When a two-dimensional (2D) nanosheet of monoclinic AlNaP2Se6 (space group C2) (3 ML) is calculated with r2SCAN+D3(BJ), the calculated energy gap is 2.45 eV.

We ran HSE on a (010) slab of monoclinic ZrSrO3 (space group C2/c) (thickness t = 10.0 Å) and found that its calculated energy gap is 4.16 eV.

When Zn2Mg2S3Se (space group Pmm2) is calculated with HSE, the calculated energy gap is 3.32 eV.

When KICl2 (space group C2/c) is calculated with sX-LDA, the calculated energy gap is 2.90 eV.

When a (001) slab of orthorhombic Zr2HfSc (space group Pnma) (thickness t = 6.4 Å) is calculated with HSE, the calculated energy gap is 0.00 eV.

In experiments on bulk MoRh2 (ε, hexagonal, P63/mmc), the band gap is 0 eV (a metal, no gap). We ran HSE on the (100) surface of MoRh2 (space group Pnma) (9.4 Å film) and found that its calculated energy gap is 0.00 eV.

We ran HSEsol on the (110) surface of WCu4Al3 (space group P4/mmm) (7.8 Å film) and found that its calculated energy gap is 0.00 eV.

When monoclinic Ba4PoI4 (space group C2/m) is calculated with rev-vdW-DF2, the calculated energy gap is 0.00 eV.

When a (100) slab of tetragonal IrRuCaSi2 (space group I-4m2) (thickness t = 8.2 Å) is calculated with r2SCAN+SOC, the calculated energy gap is 0.00 eV.

When tetragonal HgAs2 (space group I4122) is calculated with GGA-PBEsol, the calculated energy gap is 0.00 eV.

When a two-dimensional (2D) nanosheet of trigonal MnS2O6F2 (space group P-3) (1-layer slab) is calculated with HISS, the calculated energy gap is 7.38 eV.

We ran HSE on a (111) slab of cubic In2Y6C (space group Fm-3m) (thickness t = 22.4 Å) and found that its calculated energy gap is 0.00 eV.

We ran r²SCAN on orthorhombic Al2InBP4 (space group Amm2) and found that its calculated energy gap is 0.81 eV.

We ran HSE06+D3(BJ) on monoclinic ZrH2S2 (space group C2/m) and found that its calculated energy gap is 1.97 eV.

We ran HISS+SOC on orthorhombic NbHfN2 (space group Pbcm) and found that its calculated energy gap is 0.00 eV.

When a (0001) slab of hexagonal MnBa3N3 (space group P63/m) (thickness t = 10.9 Å) is calculated with HSE, the calculated energy gap is 0.00 eV.